Computed values

PET-MAD-S 1.6 (machine-learned potential) run on orthorhombic RuCoPtSi6 (Imm2, no. 44), -0.75% biaxial strain in the (100) plane (remark: doubtful: it relaxed to a cell whose proportions differ from the given one's by over 8%) finished: volume = 14.3 Å³/atom
RPBE run on orthorhombic YScInN3 (Cmcm, no. 63) (remark: doubtful: it includes the strain energy of another functional's geometry) finished: formation energy = -0.89 eV/atom
GGA-PBEsol run on tetragonal Cr2Ga (I4/mmm, no. 139) finished: bulk modulus = 211 GPa
GGA-PBE run on orthorhombic perovskite LaScO3, +2.4% biaxial strain in the (001) plane, other dimensions held finished: energy relative to the unstrained cell = 15.12 meV/atom, mean in-plane stress, positive in tension = 7.278 GPa
MACE-MPA-0 (machine-learned potential) run on trigonal GeSnC (P3m1, no. 156) finished: formation energy = 0.60 eV/atom
GGA-PBEsol run on rhombohedral TiFeO3 (R3c, no. 161), on the lattice of ScFeO3 finished: mean distance to the nearest neighbour = 1.909 Å, mean distance from the Ti site to its 6 nearest neighbours = 1.973 Å
GLLB-SC run on PbMgSe2 (P3m1) finished: mean electron effective mass = 0.47 m_e
r²SCAN run on In (I4/mmm) (remark: doubtful) finished: density of states within about 0.4 eV of the Fermi level = 0.467 states/eV per atom
GGA-PBEsol run on tetragonal Pt2IrIn (P4/mmm, no. 123) finished: lowest optical phonon at the zone centre (negative if imaginary) = 100.6 cm⁻¹
rev-vdW-DF2 run on tetragonal Sn5Cd3O8 (P4mm, no. 99) finished: density of states within about 0.4 eV of the Fermi level = 0.236 states/eV per atom
GGA-PBEsol run on orthorhombic Ti5Mo2C3N4 (Imm2, no. 44), -3% biaxial strain in the (100) plane finished: energy relative to the unstrained cell = 37.56 meV/atom, mean in-plane stress, positive in tension = -21.59 GPa
GGA-PBE run on trigonal CdSiBi2 (P3m1, no. 156) finished: mean Fermi velocity = 4.226 10⁵ m/s